Computed values

C on Ga's site with added H near the interface of Al2O3 on cation-terminated In0.5Ga0.5As(001), 2.9 Å into the In0.5Ga0.5As from interface 1, its upper cation-terminated (001) face against Al2O3 | HSE06 hybrid DFT (remark: one site in one model; includes a wider rearrangement of the stack; not checked against measurements) | dissociation energy for release of a free H atom, defect charge q = +1 in both initial and final states: 2.59 eV
carbon on the oxygen site with added hydrogen near the interface of a-SiO2 on a-InGaZnO4, 1.2 Å deep in a-SiO2, measured from interface 1 | r2SCAN meta-GGA (remark: one site in one model; includes a wider rearrangement of the stack; an unsure charge correction; not checked against measurements) | hydrogen binding energy (positive when bound, relative to the free atom) for EF at the bottom of the conduction band of amorphous InGaZnO4: 2.93 eV
Si on Ga's site with added H near the interface of Al2O3 on GaN(0001), Ga-face GaN(0001)/Al2O3, interface no. 1, 3.5 Å on the GaN side | r2SCAN meta-GGA (remark: one site in one model; the passivant doesn't stay bonded at the defect; its depth differs with its charge; not checked against measurements) | Eb vs. free H atom (EF = EV of GaN, positive when bound): 2.70 eV | energy gain on capture of a neutral H atom from vacuum (Fermi level at the centre of the GaN gap, positive if exothermic): 1.52 eV
O vacancy with added H near the interface of SiO2 on the polar faces of 4H-SiC, in a-SiO2 2.6 Å from interface 1, the Si-face 4H-SiC(0001)/a-SiO2 interface | r2SCAN meta-GGA (remark: one site in one model; the passivant doesn't stay bonded at the defect; not checked against measurements) | dissociation energy for release of a free H atom, defect charge q = 0 in both initial and final states: 2.47 eV | H binding energy Eb (vs. free atom, positive = bound, EF at the 4H-SiC VBM): 2.87 eV | hydrogen binding energy referenced to the isolated atom (Fermi energy at the center of the 4H-SiC bandgap, positive if favorable): 2.47 eV | binding energy relative to an isolated H atom with the Fermi level at the conduction band minimum of 4H-SiC (positive = bound): 2.95 eV